Simulation summary

Sn4Fe4Os3RuZr4 in P-43m by hybrid DFT (HSE06) -> E_mix (ref. ZrRuFeSn and ZrOsFeSn, both P-43m) -5.151 meV/atom